Computed values

RhPt3 [Pmmm] was studied in GGA-PBEsol, where its volume per atom equals 14.7 Å^3/atom.
Within PET-OMat-S (machine-learned potential), Cu3In [P6_3/mmc] is found to have a formation energy from the elements of 0.00 eV atom⁻¹.
B4 MgSe (-1.5% biaxial strain in the (10-10) plane) was studied in PET-OMat-S (machine-learned potential), where its energy relative to the unstrained structure equals 2.376 meV per atom and its mean in-plane stress (negative in compression) equals -0.945 GPa.
ordered Sn0.5Ge0.5S0.5Se0.5 [R3m] was studied in GGA-PBEsol (remark: doubtful: it relaxed to a cell whose proportions differ from the given one's by over 8%), where its volume per atom equals 22.7 Å^3/atom.